DFT results

LC-ωPBE-D3(BJ)/SMD//B3LYP-D4 gives the cleavage of the Ga–As bond by H2SO4 in water for the Ga(OH)2(H2O)-AsH2 cluster model of GaAs (3 further explicit waters, etchant at 1 mol/L, its parts already together, a path on which the metal first binds the new group) (remark: this method missed its lab check; includes the metal's uptake of water; the metal may hold too few waters) a Gibbs energy of the product complex relative to the separated reactants (25 °C) of -40.2 kJ/mol. r2SCAN+rVV10 predicts that the etch step (*O)2SiF2 + CF4(g) → (*O)SiF3 + *OCF3 (CF4 breaking the Si-O back bond; once the site has reacted with 1 HF) on OH-terminated amorphous SiO2 (4.1 OH nm⁻²) (at the Si that starts bonded to F at 1.57, F at 1.58, O at 1.60 and O at 1.61 Å, whose 1.61 Å bond breaks, 1.45 nm² cell) (remark: one patch of a glass that a learned potential made; one site of one small amorphous model; the surface is metastable, as it has a lower form) has a change in the cell's outward dipole (with the products adsorbed, from the surface before the step) of 0.03 e Å. r2SCAN predicts that a Ga atom (bonded to 4 O; 3.44 Å from the defect) at an O vacancy (charge +2; the missing O was bonded to 1 Ga and 2 Zn; nearest metals Zn at 2.5 Å, Zn at 2.5 Å, Ga at 2.9 Å, Ga at 3.1 Å and Ga at 3.4 Å) in amorphous Ga-Zn oxide (Ga:Zn = 1:2) (remark: not checked against measurements; a learned potential made the glass; includes a lasting rearrangement of the glass; without the cell's charged background, about 0.2 eV higher per unit of positive charge; with the core hole its sign may differ) has an initial-state Ga 1s binding-energy shift (relative to its element's mean in the defect-free film) of -0.15 eV and an initial-state Ga 1s binding-energy shift (relative to the same atom without the defect) of -0.20 eV. ωB97M-V/SMD//B3LYP-D4 with no outer waters predicts that the aqueous equilibrium [Bi(H2O)8]³⁺ + C3H3N2⁻ ⇌ [Bi(C3H4N2)(OH)(H2O)4]²⁺ + 3 H2O (ligand, in any protonation state: pyrazole) (remark: this method missed its lab check; the method's mean absolute error on like measurements is 8.1 log units) has a log10 of the binding constant at 25 °C of 23.4 and a standard Gibbs energy of reaction at 25 °C of -133.7 kJ/mol. r2SCAN+rVV10 on rev-vdW-DF2 geometries gives an ordered monolayer of the thiol C18H38S (R-SH → RS* + ½ H2, R = octadecyl) on clean iridium (111) surface (4.49 molecules per nm², 2 per cell) (remark: this kind of calculation missed its lab check; such changes were mostly too negative) a change in work function on coating of -2.10 eV. PBEsol on r2SCAN+rVV10 geometries gives perovskite SrTiO3 with 1 Cd for Sr in 4 formula units (stress-free, space group Cm, pseudocubic axes a ≤ b ≤ c) (remark: not checked against measurements) a mean Born effective charge of Ti along a of 6.92 e, a mean Born effective charge of Ti along b of 7.22 e, a mean Born effective charge of Ti along c of 6.86 e, a mean Born effective charge of O along a of -3.14 e, a mean Born effective charge of O along b of -3.27 e and a mean Born effective charge of O along c of -3.14 e. r2SCAN+rVV10//rev-vdW-DF2 predicts that SiICH3 adsorbed on Si-terminated Mo3Si(110) (remark: the same calculation in rev-vdW-DF2 missed its lab check) has a formation energy (against CH4(g), SiH4(g), HI(g) and H2(g)) of -1.77 eV. r2SCAN+rVV10 gives a free-standing HfO2 slab (parent phase: polar orthorhombic Pca21, orientation: (101), cation layers: 6) (polar axis c, with 1 × (F⁻ added on the positive face and O replaced by F on the negative face) per 36 Å² cell) (remark: not checked against measurements) a spacing between cation layers 1 and 2 (counted from the polarization's positive face) of 1.631 Å, a spacing between cation layers 2 and 3 (counted from the polarization's positive face) of 1.891 Å, a spacing between cation layers 3 and 4 (counted from the polarization's positive face) of 1.734 Å, a spacing between cation layers 4 and 5 (counted from the polarization's positive face) of 1.949 Å and a spacing between cation layers 5 and 6 (counted from the polarization's positive face) of 1.624 Å. ωB97M-V/C-PCM//B3LYP-D4 predicts that the aqueous cleavage of the Si-C bond of Si(OH)3-C≡CH (a cluster model of a low-k film, as made or after a plasma) by acid hydrolysis with H3O⁺ (3 further explicit waters, etchant at 1 mol/L, associative path) (remark: this method missed its lab check; the change with temperature is unreliable; probably too high, as the hydronium must stay beside the bond) has a log10 of the Eyring rate per bond in s⁻¹ (80 °C, 1 mol/L of etchant) of -11.9 and a log10 of the Eyring rate per bond in s⁻¹ (160 °C, 1 mol/L of etchant) of -9.3. r2SCAN ΔSCF predicts that a low-density amorphous structure of InGaZnO4 at 5.53 grams per cubic centimetre (defect-free, quenched sample 7) (remark: such values missed their lab check; a learned potential made the glass) has a change in the mean binding-energy difference O 1s less In 3d (relative to crystalline In2O3) of 0.04 eV, a change in the mean binding-energy difference O 1s less Ga 2p (relative to crystalline β-Ga2O3) of -0.34 eV and a change in the mean binding-energy difference O 1s less Zn 2p (relative to crystalline ZnO) of -0.38 eV. r2SCAN+rVV10 on rescaled rev-vdW-DF2 geometries gives a substitutional Pd atom in the top layer of Mo(110) (remark: the same calculation in rev-vdW-DF2 missed its lab check on pure metals) a substitution energy (Pd taken from solid Pd, Mo returned to solid Mo) of -0.37 eV and a segregation energy (from the like site 4.4 Å deep, negative if this site is favored) of -1.31 eV. optB88-vdW//rev-vdW-DF2 gives the reaction Ru(acac)* → Ru(CH3C(O)CHC(CH2)O)* + H* on Ru(0001) (acac: acetylacetonate) (remark: this method puts whole depositions too far uphill) a reaction energy (each species adsorbed separately) of -0.56 eV. ωB97X-D3(BJ) predicts that the gas-phase reaction WCl5 + Si(OH)(OSiH3)3 → W(OH)Cl4 + SiCl(OSiH3)3 (second reactant: a molecular model of a lone silanol; surface modeled: silica) has an activation entropy at 298 K and 1 bar (from separated reactants, doublet path) of -234.8 J/(mol K) and a zero-point contribution to the activation enthalpy (from separated reactants, doublet path) of 7.1 kJ/mol. ωB97M-V//ωB97X-D3(BJ) predicts that the decomposition of gaseous CHF2Br⁻ (loosely associated fragments) into neutral CHF2 and the Br⁻ anion (remark: not checked against measurements) has a dissociation energy at 0 K of 0.49 eV. rev-vdW-DF2//r2SCAN+rVV10 predicts that the reaction Zr* + 4 F* + HNMe2(g) → Zr vacancy + ZrF3(NMe2)(g) + HF(g) at a top Zr atom (originally bonded to already come out onto the surface, 6.4 Å from its site, and has 6 F) on surface-fluorinated monoclinic ZrO2(-111) (F coverage: 18.0 atoms/nm²) (in a rebuilt form of the surface, 1.33 nm² cell) (remark: r2SCAN+rVV10 missed its lab check on which materials etch; the surface has many rebuilt forms, and lower ones may exist; the surface is metastable, as it has a lower form) has an overall reaction energy per atom removed of 3.10 eV. r2SCAN predicts that Cu (fcc) sigma-3 (112)[1-10] symmetric tilt grain boundary containing Zr (most stable site, one solute atom per 0.63 nm²) has a shortest Zr-Cu distance from the solute of 2.59 Å, a Bader charge of the Zr solute of 1.62 e and a Voronoi volume of the Zr solute of 14.5 Å³. CCSD(T)//ωB97X-D3(BJ) gives the gas-phase ion-pair formation e⁻ + PCl2(SMe) → PCl2⁺ + SMe⁻ + e⁻ (remark: not checked against measurements) a thermochemical threshold energy at 0 K of 9.44 eV. r2SCAN+rVV10 predicts that an MFM capacitor at V = 0 (film: Pca21 Hf0.5Zr0.5O2 (001), both electrodes: TiN (111) with Ti termination) (8 cation planes thick, ordered alloy, rock-salt TiN strained to fit the film, abrupt single-domain model, polarization counted from cubic fluorite, polarized from bottom to top, with one O vacancy between cation planes 3 and 4 from the bottom, on a site that is threefold in the bulk, one per 79 Å², neutral cell, planes counted from the interface that the polarization points away from) (remark: not checked against measurements; the film became distorted at an interface) has an out-of-plane polar cation-anion offset in cation plane 2 of 0.25 Å, an out-of-plane polar cation-anion offset in cation plane 3 of 0.26 Å, an out-of-plane polar cation-anion offset in cation plane 4 of 0.26 Å, an out-of-plane polar cation-anion offset in cation plane 5 of 0.26 Å, an out-of-plane polar cation-anion offset in cation plane 6 of 0.26 Å and an out-of-plane polar cation-anion offset in cation plane 7 of 0.18 Å. LDA on r2SCAN+rVV10 geometries gives Ta-for-Al substitution at the (21-30) 180° domain wall of wurtzite-structure AlN (an IDB* with a kink every 2½ cells, whose step moves those kinks, charge +2, one defect per 82 Å² of wall) (remark: not checked against measurements; uncorrected for its images' field, which can attract the wall) a barrier for the wall to step through the defect (easier direction) of 0.633 eV, a barrier for the wall to step through the defect (harder direction) of 0.635 eV, a highest overall climb for the wall to pass the defect (easier direction) of 1.082 eV and a highest overall climb for the wall to pass the defect (harder direction) of 1.115 eV. scalar-relativistic Hartree-Fock predicts that a neutral Rb atom interacting with a neutral Hg atom in vacuum (lowest electronic state found, relative to the separate atoms) (remark: not checked against measurements) has an interaction energy (2.4 Å apart) of 3.007 eV, an interaction energy (2.6 Å apart) of 1.836 eV, an interaction energy (2.8 Å apart) of 1.126 eV, an interaction energy (3 Å apart) of 0.694 eV, an interaction energy (3.25 Å apart) of 0.383 eV and an interaction energy (3.5 Å apart) of 0.217 eV. r2SCAN+rVV10 predicts that an I atom (bonded to Si of the surface) of reacted SiH2I2 (split into H2ISi (on Si) and I (on Si)) on bare Si(100), with buckled dimers (p(2×2)) (coverage 0.85 per nm²) (remark: other products may be lower) has a bond length I-Si (to the surface) of 2.49 Å and a height above the adsorbate-free surface's top heavy atom of 2.0 Å. rev-vdW-DF2 predicts that the reaction C2H2* → 2 CH* on Mo/Si-terminated tetragonal MoSi2(110) (remark: not checked against measurements) has a reaction energy (each species adsorbed separately) of -0.79 eV. B2GP-PLYP-D3(BJ)//ωB97X-D3(BJ) predicts that the gas-phase ion-pair formation e⁻ + Ti(OEt)2 → Ti(OEt)⁺ + OEt⁻ + e⁻ (remark: not checked against measurements) has a thermochemical threshold energy at 0 K of 9.40 eV. rev-vdW-DF2 gives CH3CH2CHCH2(ads) on PtSi(011) (b < a < c setting) with outermost Si layer (remark: this method missed its lab check) an adsorption energy (negative if bound) of -1.82 eV and a formation energy (against CH4(g) and H2(g)) of 1.64 eV. r2SCAN+rVV10 gives NH3/Rh(111), clean surface (coverage 1.01 per nm², intact) (remark: this method missed its lab check) an adsorption energy (negative if bound) of -1.26 eV. PBE0-D3(BJ)/SMD//B3LYP-D4 with 12 explicit outer waters gives the aqueous equilibrium [La(H2O)9]³⁺ + HO2⁻ ⇌ [La(HO2)(H2O)7]²⁺ + 2 H2O (ligand, in any protonation state: peroxide) (remark: the same calculation in ωB97M-V/SMD missed its lab check; the method's mean absolute error on like measurements is 2.2 log units) a log10 of the binding constant at 25 °C of 4.3. r2SCAN predicts that the hydrogen-titanium pair (H_i–Ti_Si) in 4H-SiC (4H polytype, charge +1, Cs symmetry, local vibrational mode: the highest of 2, mainly a stretch of C-H) has a share of the mode's kinetic energy (on the defect's H) of 0.94, a share of the mode's kinetic energy (on a C 1.08 Å from the defect's H) of 0.06 and an angle of the motion from the c axis (for the defect's H) of 9 degrees. r2SCAN+rVV10 with HSE06 band edges predicts that a substitutional arsenic atom (As_Te) in Te-I (with the pure elements as reservoirs) (remark: an unsure finite-size correction; not checked against measurements) has a formation energy with Fermi level in mid gap of 0.38 eV and a most stable charge with Fermi level in mid gap of -1 e. binary-encounter-Bethe (BEB) theory on Hartree-Fock orbitals with an ωB97M-V threshold gives gaseous GaMe(vinyl) (name: methyl(vinyl)gallium) (remark: not checked against measurements) a total electron-impact ionization cross section at 50 eV of 10.8 Å², a total electron-impact ionization cross section at 70 eV of 11.3 Å², a total electron-impact ionization cross section at 100 eV of 10.9 Å², a total electron-impact ionization cross section at 200 eV of 8.60 Å², a total electron-impact ionization cross section at 500 eV of 5.16 Å² and a total electron-impact ionization cross section at 1000 eV of 3.20 Å². B2GP-PLYP-D3(BJ)//ωB97X-D3(BJ) gives the gas-phase dissociative ionization e⁻ + RuFCl2 → RuFCl + Cl⁺ + 2 e⁻ (remark: not checked against measurements; an electronic state is unsure) a thermochemical threshold energy at 0 K of 15.21 eV. r2SCAN predicts that F on N's site in BN (F-43m) (charge +1, 1 unpaired electron) (remark: rough, as an atom is too loosely held to be harmonic) has an on-site force constant of F (softest direction) of 5.2 eV/Å², an on-site force constant of F (intermediate direction) of 5.2 eV/Å² and an on-site force constant of F (stiffest direction) of 7.8 eV/Å². rev-vdW-DF2//r2SCAN+rVV10 gives the reaction Si3H8(g) → SiH(SiH3)2* + H* (dissociative adsorption) at the two atoms of one dimer (bare Ge and bare Ge) on otherwise H-passivated Si(001)-2×1 surface (2.36 nm² cell) (remark: r2SCAN+rVV10 missed its lab check on barriers) an activation barrier (from the adsorbed state) of 0.51 eV, a transition-state energy (relative to the separated reactants) of 0.00 eV, a reverse barrier of 1.81 eV and an overall barrier (largest rise from any state to a later one) of 0.51 eV.